Calculated properties

DFT (PBE) predicts that NbZr2O6 (space group No. 71) has a volume of 10.9 Å^3/atom.
r²SCAN+D3(BJ) predicts that H2Se (space group No. 102) has a volume of 16.6 Å^3/atom.